Computed values

We ran PBE0 on In3GaTeSe3 [P3m1] (+1% uniaxial strain along [11-20]) and found that its computed band-gap energy is 1.57 eV.

When an atomically thin sheet of Br2 Co1 is calculated with HSE, the magnetic moment is 1.00 μ_B/atom.

When Cd1 S1 [F-43m] (at the lattice parameters of CdSe) is calculated with Stillinger-Weber (force field), the arithmetic mean of the Voigt and Reuss shear moduli is 36.02 GPa, the Hill-averaged Young's modulus is 85.14 GPa, the C11 is 84.87 GPa, the C12 is 24.45 GPa, the C44 is 40.51 GPa and the isotropic Poisson ratio (VRH) is 0.182. In experiments on unstrained Cd1 S1 (P63mc), the shear modulus is 15 GPa and the Young's modulus is 45 GPa. In experiments on unstrained Cd1 S1 (hexagonal, P63mc), the Poisson's ratio is 0.38 (polycrystal, 293 K).

We ran r²SCAN on omega-Ti and found that its average vF is 2.147 10⁵ m/s.